First-principles data

formula, symmetry, theory, remark, energy of mixing from PbB2HfSe6 and PbAl2HfSe6 in the R-3 structure [meV/atom]
rhombohedral Al1 B1 Hf1 Pb1 Se6, No. 146, DFT-r2SCAN, doubtful: the cell and its end members may not have kept one structure, 47.55